DFT results

ZrNbC2 [P4/mmm] (spin-orbit: if heavy) was studied in r²SCAN, where its Allen-Dynes logarithmic average frequency ωln (r2SCAN, any SOC correction included) equals 26.7 meV, its r2SCAN London penetration depth λL in the clean limit, including any SOC correction equals 44 nm, its ξ_clean (r²SCAN, incl. spin-orbit coupling correction, if any) equals 58 nm, its relative width of the superconducting gap distribution on the Fermi surface in r2SCAN, with any spin-orbit coupling correction equals 77 % and its electron–phonon coupling constant times mean square phonon energy (r2SCAN, including any spin–orbit correction) equals 1225 meV².
CoGe [Pnma] was studied in r²SCAN, where its B0 equals 149 GPa.
Within r²SCAN, tetragonal Ba2TaMoO6 [P4/mmm] is found to have a shear modulus μ of 106 GPa and an elastic modulus (E) of 264 GPa.
Within r²SCAN+U, Mn2Ga3CrO8 [R-3m] (remark: the magnetic order is undecided) is found to have a magnetic moment of 0.21 μB per atom.
orthorhombic NaPd2PtO6 [Cmmm] was studied in r²SCAN, where its density equals 7.72 g/cm3, its E_coh per atom equals 3.95 eV per atom and its DOS at EF equals 0.208 per eV per atom.
rhombohedral Nd3Th4N7 [R3] was studied in GGA-PBEsol, where its shear modulus μ equals 93 GPa and its elastic modulus (E) equals 236 GPa.
The (10-11) surface of TlSn4 [R-3m] was studied in r²SCAN, where its E_vac − EF equals 4.20 eV.
tetragonal Sr3Bi2Br2 [P4/nmm] was studied in r²SCAN+rVV10, where its magnetic moment equals 0.00 μB per atom.
Within r²SCAN+rVV10, triclinic NH4Na2Tl3Be2InAlF14 [P1] is found to have a B0 of 38 GPa.
The (310) surface of In4Bi3 [I-43d] was studied in r²SCAN+rVV10, where its specific surface energy equals 0.50 J/m².
Within HSE06, on the structure from r²SCAN+U, BaLaNiNbO6 [P21/m] is found to have an ε_inf of 4.68.
Within HSE, Mg2ZnBN3 [P63/mmc] (remark: or more) is found to have a HSE06 hole effective mass along the heaviest direction of 50 m₀.
rhombohedral ZrNb3V7Mo [R3m] was studied in r²SCAN, where its magnetic moment equals 0.06 μB per atom.
LiInTe2 [Pna21] was studied in G₀W₀@r²SCAN, where its lowest direct Eg^QP (G0W0 from r2SCAN) equals 2.78 eV and its energy of the minimum direct gap above Eg in r²SCAN-based G₀W₀ equals 0.00 eV. In experiments on LiInTe2 (chalcopyrite, I-42d), the band gap is 1.46 eV.
Within AMSET without the carriers' screening of phonons (r²SCAN's bands fitted to HSE06's, with spin-orbit coupling), orthorhombic K2AuP [Cmcm] (temperature: 600, bands: hse06, carriers: electrons, doping: 19) is found to have a μn at 600 K from AMSET of 19 cm² V⁻¹ s⁻¹, an electron mobility μe at 600 K along the second-highest-mobility axis (AMSET) of 8 cm² V⁻¹ s⁻¹, a POP share of the total electron scattering rate at 600 K (pure crystal) of 97 %, an intrinsic electron–polar-phonon scattering rate at 600 K of 260.0 per ps, a μn from AMSET at 600 K and 10¹⁹ electrons/cm³ of 17 cm² V⁻¹ s⁻¹ and an electrical conductivity at an electron concentration of 10¹⁹ cm⁻³ and 600 K (AMSET) of 28 S/cm.
InGaSe3 [P3m1] was studied in evGW0 from r²SCAN, where its smallest direct gap from eigenvalue self-consistent GW0 equals 1.65 eV.
Within r²SCAN+U, tetragonal K2CuOsO6 [I4/mmm] is found to have a shear modulus μ of 48 GPa and an elastic modulus (E) of 121 GPa.
cubic Zr4Nb3Pb [Im-3m] was studied in r²SCAN, where its density equals 8.34 g/cm3, its energy above the convex hull of competing phases equals 171 meV atom⁻¹, its E_coh per atom equals 5.55 eV per atom and its DOS at EF equals 1.14 per eV per atom.
Within r²SCAN, hexagonal V2SiAs [P-6m2] is found to have a B0 of 112 GPa.
Within phonons at Γ and the response to a field (r²SCAN), pyrite-type GeO2 (temperature: 300, bands: hse06, carriers: electrons, doping: 19) is found to have a zero-frequency dielectric constant ε(0) given to AMSET of 17.8 and an effective polar optical phonon energy ħω_po of 78 meV.
orthorhombic FeCoB2 [Pmn2_1] (double counting: fixed, bands: r2scan, kelvin: 600) was studied in r²SCAN+DMFT at 600 K with a fixed double counting, paramagnetic, with an assumed rate for phonons, where its electrical resistivity at 600 K from dynamical mean-field theory equals 153 μΩ·cm.
The (001) surface of α-Y2Si2O7 [P-1] was studied in r²SCAN, where its specific surface energy equals 0.93 J/m².
rhombohedral Bi2SnS4 [R-3m] was studied in r²SCAN+rVV10, where its cell volume per atom equals 25.6 Å³ per atom.
ZrB12 [Fm-3m] was studied in isotropic Eliashberg theory in r²SCAN, where its isotropic Migdal–Eliashberg critical temperature equals 5.2 K. When it is measured, the superconducting temperature is 6 K (UB12 type, single crystal).
Within r²SCAN+rVV10, triclinic In3AsSe6 [P-1] is found to have a shear modulus μ of 11 GPa and an elastic modulus (E) of 28 GPa.
Within rev-vdW-DF2, orthorhombic CsAu4 [Fmmm] is found to have a ΔHf of -0.12 eV per atom.
spinel ZnAl2S4 was studied in G₀W₀@r²SCAN (with r²SCAN's spin-orbit coupling added), where its calculated lowest direct G₀W₀ quasiparticle gap including SOC equals 4.00 eV and its calculated ΔEg (direct minus fundamental, SOC-corrected G0W0) equals 0.00 eV.
orthorhombic KNaMg2H2F4 [Immm] was studied in r²SCAN+rVV10, where its shear modulus μ equals 42 GPa and its elastic modulus (E) equals 102 GPa.
The (0001) face of hexagonal LiMoN2 [P6_3/mmc] was studied in r²SCAN, where its E_vac − EF equals 3.05 eV.
Sr2CrVO6 [Fm-3m] was studied in r²SCAN+U, where its max. atomic moment equals 2.26 μ_B, its saturation magnetization equals 0.00 T and its energetic preference for ferromagnetism over the lowest-lying alternative ordering equals -56 meV per magnetic atom.
Within HSE06+D3, monoclinic HfSe3 [P2_1/m] is found to have a ΔHf of -1.21 eV per atom.
InBi2 [P6/mmm] was studied in r²SCAN+rVV10, where its density equals 9.67 g/cm3, its energy above the convex hull of competing phases equals 101 meV atom⁻¹, its E_coh per atom equals 2.51 eV per atom and its DOS at EF equals 0.47 per eV per atom.